Compound  Symmetry  Functional  Theoretical energy band gap [eV]
AgIn12V3O28  #1  HSE06 hybrid DFT  2.01
TiBe4  #139  r2SCAN meta-GGA  0.00
CuBe8Sn4Si3P16  #82  r2SCAN meta-GGA  0.00
ordered BeGe0.5Si0.5As2  #82  HSE06 hybrid DFT  1.25
Pb27Ti2MoO33  #1  HSE06 hybrid DFT  0.00
In4Si2O8(OH)F3  #7  HSE06 hybrid DFT  4.54
Ag24TaP7Se32  #8  r2SCANh  1.50
Pt2GaSb  #187  r2SCAN meta-GGA  0.00
Pd2Se3  R-3m  r2SCAN+rVV10  0.00
SrO2 (strontium peroxide)  #71  DD-r2SCANH with spin-orbit coupling  6.17
tetragonal potassium azide  -  r2SCAN+rVV10  4.67
Mg2NbN3  C2/m  HSE06 hybrid DFT  1.84
Lu7Ru2S2  #44  HSE06 hybrid DFT  0.00
AgCd2AlO4  #121  r2SCANh  1.10
Bi2Si2O7  #12  HSE06 hybrid DFT  3.48
HfMoO4  #14  HSE06 hybrid DFT  0.00
BiRuTe  #14  G0W0 with spin-orbit coupling  0.70
BaBe2Si2O7  #31  r2SCAN meta-GGA  6.62
Tl2CaSe2  R-3m  HSE06 hybrid DFT  1.32
Ga4SnSb2Se  I-42m  HSE06+D3  0.81
GeTeS  #14  DD-r2SCANH with spin-orbit coupling  1.99
Li2Tl2SnTe4  Fmm2  HSE06 hybrid DFT  1.15
SnIrSe  #14  HSE06 hybrid DFT  0.91
Yb2V2O7  Fd-3m  HSE06 hybrid DFT  1.96